First-principles data

Crystal & Space group & Case & Theory & Remark & Result \\
\hline
a-In–Ga–Zn–O with cation ratio In:Ga:Zn = 3:2:1 & - & O atom (bonded to 2 In and 2 Zn; 2.52 Å from the defect) at an O vacancy holding one H (charge -1; as H on metal; the missing O was bonded to 1 In, 1 Ga and 2 Zn; nearest metals Ga at 1.8 Å, Zn at 2.1 Å, In at 2.4 Å, Zn at 2.7 Å and Ga at 3.2 Å) & r²SCAN & not checked against measurements; a learned potential made the glass; it may ionize in a larger cell; metals trap two of the electrons, and in HSE06 such forms are almost never as stable as charge +1; without the cell's charged background, about 0.2 eV higher per unit of positive charge; with the core hole its sign may differ & initial-state O 1s binding-energy shift (relative to its element's mean in the defect-free film) 0.24 eV; initial-state O 1s binding-energy shift (relative to the same atom without the defect) 0.36 eV \\
amorphous In-Zn oxide (In:Zn = 1:2) & - & In atom (bonded to 5 O; 3.28 Å from the defect) at an O vacancy holding two H (charge 0; as two H on metals; the missing O was bonded to 2 In and 2 Zn; nearest metals In at 2.1 Å, Zn at 2.2 Å, Zn at 2.4 Å, In at 2.8 Å and Zn at 3.0 Å) & LAK on r2SCAN geometries & such values missed their lab check, which had only other elements; a learned potential made the glass; includes a lasting rearrangement of the glass & quadrupole coupling C_Q of ¹¹⁵In 290 MHz \\
ordered Ga$_{0.25}$Al$_{0.75}$P & #215 & point defect Li$_{\mathrm{Al}}$, atomically ordered alloy & DD-RSH-CAM & not converged with the cell's size & transition level above valence band (+4/0) 0.40 eV; transition level below conduction band (+4/0) 2.06 eV; transition level above valence band (0/-1) 0.49 eV; transition level below conduction band (0/-1) 1.97 eV \\
RhAl & Pm-3m & Bi on Al's site, rich limits set by the pure elements or spontaneous vacancies, ignoring other compounds & PBEsol on r2SCAN geometries & not checked against measurements & solution energy (Rh-rich, Bi from bulk Bi) 2.61 eV; solution energy (Al-rich, Bi from bulk Bi) 4.55 eV \\